crystal & system & theory & remark & nuclear quadrupole coupling constant C_Q of ¹⁷O [MHz] \\
\hline
amorphous InGaZnO4 (cooled at 3 K/ps) & O atom (bonded to 2 In and 1 Ga at 1.86 to 2.17 Å), defect-free, quenched sample 8 & r²SCAN with semicore states & such values missed their lab check; a learned potential made the glass & 5.46 \\